Simulation summary

compound  system  theory  remark  0 K thermochemical limit for the reaction [eV]
electron-impact dissociative attachment of TeOBr gas forming TeO and Br⁻  -  ωB97M-V//ωB97X-D3(BJ)  not checked against measurements  -1.27
electron-impact dissociative attachment of MoOCl₄ gas forming MoCl₄ and O⁻  -  CCSD(T)//ωB97X-D3(BJ)  not checked against measurements; some of this molecule's thresholds have a large triples correction  3.44
the gas-phase dissociative electron attachment e⁻ + TiH2 → TiH⁻ + H  -  ωB97M-V//ωB97X-D3(BJ)  not checked against measurements  2.07
gas-phase dissociative electron attachment e⁻ + BCl(NEtMe) → BCl⁻ + NEtMe  -  B2GP-PLYP-D3(BJ)//ωB97X-D3(BJ)  not checked against measurements  3.82
gas-phase dissociative ionization e⁻ + BCl3(thf) → BCl3⁺ + THF + 2 e⁻  thf: tetrahydrofuran  B2GP-PLYP-D3(BJ)//ωB97X-D3(BJ)  not checked against measurements  12.16
electron-impact ion-pair formation of Pd⁺ and Cl⁻ from gas-phase PdCl  -  B2GP-PLYP-D3(BJ)//ωB97X-D3(BJ)  not checked against measurements  7.57
gas-phase DEA channel Nb(SiH₃)F₄ + e⁻ → NbF₄ + SiH₃⁻  -  r2SCAN-D4//ωB97X-D3(BJ)  not checked against measurements  0.52
gas-phase dissociative electron attachment e⁻ + Ir(Me-amd) → Ir + Me-amd⁻  Me-amd: N,N'-dimethylacetamidinato  B2GP-PLYP-D3(BJ)//ωB97X-D3(BJ)  not checked against measurements; includes a large, rough spin-orbit shift  1.51
ionizing collision of an electron with a free MoH₂F molecule producing MoH₂ + F⁺ + 2e  -  B2GP-PLYP-D3(BJ)//ωB97X-D3(BJ)  not checked against measurements  22.57
gas-phase dissociative ionization e⁻ + TeMeBr → TeMe + Br⁺ + 2 e⁻  -  PBE0-D3(BJ)//ωB97X-D3(BJ)  not checked against measurements  13.96
the gas-phase dissociative ionization e⁻ + SiCl4(NHMe2) → SiCl4 + HNMe2⁺ + 2 e⁻  -  B2GP-PLYP-D3(BJ)//ωB97X-D3(BJ)  not checked against measurements  8.35
gas-phase dissociative ionization e⁻ + GaH(OEt) → GaH + OEt⁺ (rearranged) + 2 e⁻  -  B2GP-PLYP-D3(BJ)//ωB97X-D3(BJ)  not checked against measurements  8.70
the gas-phase dissociative ionization e⁻ + Si2HCl5 → SiCl3SiHCl⁺ (rearranged) + Cl + 2 e⁻  parent molecule: pentachlorodisilane  r2SCAN-D4//ωB97X-D3(BJ)  not checked against measurements  12.07
gas-phase dissociative ionization e⁻ + InMe(NMe2)2 → InMe(NMe2)⁺ + NMe2 + 2 e⁻  -  r2SCAN-D4//ωB97X-D3(BJ)  not checked against measurements  8.35
gas-phase dissociative ionization e⁻ + InMe(AsH3) → In(AsH3) + CH3⁺ + 2 e⁻  -  ωB97M-V//ωB97X-D3(BJ)  not checked against measurements  12.10
electron-impact dissociative attachment of NbI₄ gas forming NbI₃ and I⁻  -  PBE0-D3(BJ)//ωB97X-D3(BJ)  not checked against measurements  -0.11
the gas-phase dissociative ionization e⁻ + C2H2 → C2H + H⁺ + 2 e⁻  parent molecule: acetylene  CCSD(T)//ωB97X-D3(BJ)  -  19.29
gas-phase dissociative electron attachment e⁻ + Si(NEt2)(OMe)3 → Si(NEt2)(OMe)2 + OCH3⁻  -  r2SCAN-D4//ωB97X-D3(BJ)  not checked against measurements  3.50
gas-phase dissociative electron attachment e⁻ + PhNMe2 → C7H8N (SMILES C[N]c1ccccc1) + CH3⁻  parent molecule: N,N-dimethylaniline  PBE0-D3(BJ)//ωB97X-D3(BJ)  not checked against measurements  2.97
gas-phase dissociative ionization e⁻ + Se(iPr)Cl → SeCl + iPr⁺ + 2 e⁻  -  ωB97M-V//ωB97X-D3(BJ)  not checked against measurements  9.76
gas-phase dissociative ionization e⁻ + Co(MeCp)H → CoH + MeCp⁺ + 2 e⁻  -  PBE0-D3(BJ)//ωB97X-D3(BJ)  not checked against measurements; a ground state's spin is unsure  11.08
dissociative electron ionisation of an isolated WFCl₅ molecule into WCl₅⁺, atomic fluorine and 2 outgoing electrons  -  r2SCAN-D4//ωB97X-D3(BJ)  not checked against measurements  12.48
electron-impact dissociative attachment of AsOCl gas forming AsCl and O⁻  -  B2GP-PLYP-D3(BJ)//ωB97X-D3(BJ)  not checked against measurements  3.82
gas-phase dissociative electron attachment e⁻ + InMe(OSiMe3) → In(OSiMe3) + CH3⁻  -  ωB97M-V//ωB97X-D3(BJ)  not checked against measurements  0.52